1. tetragonal LaFeGe (I4_1md): PET-OMat-S (machine-learned potential) (remark: not the ground state) isotropic shear modulus μ (Hill approximation) 30.38 GPa, Young's modulus (Voigt–Reuss–Hill average) 75.84 GPa, C11 84.52 GPa, C12 29.51 GPa, C13 33.15 GPa, C33 91.86 GPa
2. monoclinic ScInN2 (C2/m), +2.4% [001] uniaxial strain: PET-OMat-S (machine-learned potential) mean atomic volume 12.4 A^3/atom
3. monoclinic AlB2AsPSb (Cm): vdW-DF-cx (remark: doubtful: it includes the strain energy of another functional's geometry) E_f 0.07 eV/atom
4. orthorhombic Ba2Al3Sn (Pmm2): PET-OMat-S (machine-learned potential) isotropic shear modulus μ (Hill approximation) 27.57 GPa, Young's modulus (Voigt–Reuss–Hill average) 65.89 GPa, Hill-averaged Poisson ratio 0.195, longitudinal wave velocity of the polycrystalline aggregate 4.232 km/s, isotropic aggregate V_S 2.605 km/s, θ_D^el 268.7 K